First-principles data

Within r2SCAN, YB4 [P4/mbm] is found to have a density of 4.33 g/cm³, an energy above competing phases of -115 meV/atom, a cohesive energy of 6.44 eV/atom and a states at Fermi level of 0.10 per eV per atom. As measured, it has a density of 4.32 g/cm³ (tetragonal, calculated from the unit cell). Sn2CuDy [Cmcm, orthorhombic] was studied in r2SCAN, where its density equals 8.52 g/cm³, its energy above competing phases equals 125 meV/atom and its states at Fermi level equals 0.30 per eV per atom. LiCrGeO4 [Imma] was studied in r2SCAN, where its density equals 4.70 g/cm³, its energy above competing phases equals -30 meV/atom and its cohesive energy equals 5.10 eV/atom. Experimentally, LiCrGeO4 (spinel, Fd-3m) has a density of 4.72 g/cm³ (X-ray density). Within r2SCAN, Ga3Sc10Sb3 [P-62m, hexagonal] is found to have a density of 4.85 g/cm³, an energy above competing phases of -4 meV/atom, a cohesive energy of 4.33 eV/atom and a states at Fermi level of 0.56 per eV per atom. Within r2SCAN, Al2Y2Ge3 [C2/m, monoclinic] is found to have a density of 5.01 g/cm³, an energy above competing phases of 16 meV/atom, a cohesive energy of 4.49 eV/atom and a states at Fermi level of 0.55 per eV per atom. Zn3Nb3N [Fd-3m, cubic] was studied in r2SCAN, where its density equals 8.28 g/cm³, its energy above competing phases equals -34 meV/atom, its cohesive energy equals 4.68 eV/atom and its states at Fermi level equals 0.58 per eV per atom. Te2BrCl [C2/m, monoclinic] was studied in r2SCAN+rVV10, where its density equals 4.87 g/cm³, its energy above competing phases equals 22 meV/atom and its cohesive energy equals 2.32 eV/atom. Within r2SCAN+rVV10, Ga2C4As2N2H16S7 [C2/c, monoclinic] is found to have a density of 2.35 g/cm³, an energy above competing phases of 30 meV/atom and a cohesive energy of 3.71 eV/atom. Within r2SCAN, Ga2Zn3Cu4 [R-3m, rhombohedral] is found to have a density of 7.98 g/cm³, an energy above competing phases of 23 meV/atom, a cohesive energy of 2.95 eV/atom and a states at Fermi level of 0.25 per eV per atom. Within r2SCAN+rVV10, monoclinic zinc diarsenide is found to have a density of 5.19 g/cm³, an energy above competing phases of -73 meV/atom and a cohesive energy of 2.80 eV/atom. In the lab, it shows a density of 5.08 g/cm³. Within r2SCAN, CdMoTeO6 (cadmium telluromolybdate) [P-42_1m, tetragonal] is found to have a density of 5.62 g/cm³, an energy above competing phases of 0 meV/atom and a cohesive energy of 4.53 eV/atom. Measurements on it find a density of 5.682 g/cm³ (tetragonal, X-ray density from lattice parameters). Within r2SCAN, Ca2Au3Ga2 [Cmcm] is found to have a density of 8.98 g/cm³, an energy above competing phases of 17 meV/atom, a cohesive energy of 3.58 eV/atom and a states at Fermi level of 0.35 per eV per atom. Within r2SCAN, AgYTe2 [P-42_1m, tetragonal] is found to have a density of 6.27 g/cm³, an energy above competing phases of 5 meV/atom and a cohesive energy of 3.98 eV/atom. Experiment gives it a density of 6.45 g/cm³ (tetragonal, AgGdTe2 type, X-ray). Within r2SCAN, GaPtGe [F-43m, cubic] is found to have a density of 10.55 g/cm³, an energy above competing phases of -1 meV/atom, a cohesive energy of 4.62 eV/atom and a states at Fermi level of 0.31 per eV per atom. Within r2SCAN, Sm2Si2O7 (samarium disilicate) [P2_1/c, monoclinic] is found to have a density of 5.89 g/cm³ and an energy above competing phases of -24 meV/atom. In the lab, Sm2Si2O7 (P21/c) shows a density of 5.23 g/cm³ (type G (pseudo-orthorhombic, P21/n), powder, X-ray density). Within r2SCAN, A-site-ordered perovskite Fe4Cu3SmO12 is found to have a density of 6.45 g/cm³, an energy above competing phases of -4 meV/atom and a states at Fermi level of 0.17 per eV per atom. Ru3Si [P4/mmm, tetragonal] was studied in r2SCAN, where its density equals 10.59 g/cm³, its energy above competing phases equals 76 meV/atom, its cohesive energy equals 6.14 eV/atom and its states at Fermi level equals 0.61 per eV per atom. Within r2SCAN+rVV10, La2GeCl2 [P-3m1, trigonal] is found to have a density of 4.86 g/cm³, an energy above competing phases of -12 meV/atom and a cohesive energy of 5.04 eV/atom. ScInS3 [I41/amd] was studied in r2SCAN, where its density equals 3.63 g/cm³, its energy above competing phases equals 28 meV/atom and its cohesive energy equals 4.50 eV/atom. Within r2SCAN, MoRu3 [P-6m2] is found to have a density of 11.82 g/cm³, an energy above competing phases of 108 meV/atom, a cohesive energy of 6.07 eV/atom and a states at Fermi level of 0.97 per eV per atom. Within optB86b-vdW, Sn3InY2 [Amm2, orthorhombic] is found to have a density of 6.99 g/cm³, an energy above competing phases of 19 meV/atom and a states at Fermi level of 0.50 per eV per atom. Cu2ScP2 [P-3m1, trigonal] was studied in r2SCAN, where its density equals 5.05 g/cm³, its energy above competing phases equals -21 meV/atom, its cohesive energy equals 4.49 eV/atom and its states at Fermi level equals 0.41 per eV per atom. Within r2SCAN, GaBaF5 [P2_12_12_1, orthorhombic] is found to have a density of 5.14 g/cm³, an energy above competing phases of -77 meV/atom and a cohesive energy of 4.85 eV/atom. SnCaBa [Pnma, orthorhombic] was studied in r2SCAN, where its density equals 4.30 g/cm³, its energy above competing phases equals -58 meV/atom and its cohesive energy equals 3.27 eV/atom.